At the PBEsol level, CsVCl6 (C2/m) shows a me* of 1.56 mₑ.
At the LDA (VWN) level, a Cd-on-Ag substitution in ScPd2Ag (P4/mmm) (1 of 8 replaced) shows a D(E) averaged from about 0.4 eV below to about 0.4 eV above EF of 0.672 states/eV per atom.
According to r2SCAN+rVV10, a neutral Co vacancy in MnCo2Si (P4/mmm) (32-atom cell) (remark: doubtful: the average over energy may be far from the value at the Fermi level itself, and can even change the other way) has a spin polarization near the Fermi level of 60.99 %.
At the PBEsol level, ZrCuSn (P-6m2) shows a ΔEf of -0.42 eV per atom.